Calculated properties

[DFT (PBEsol)] ThTlTe2Br in P21/m: volume = 38 Å³/atom
[SevenNet-0 (machine-learned potential)] LaCoN3 in P-1: volume = 16 Å³/atom
[SevenNet-0 (machine-learned potential)] MnCu3In4 in I4/mmm: volume = 18 Å³/atom
[MACE-MPA-0 (machine-learned potential)] BiC6N12Y3 in R3: volume = 17 Å³/atom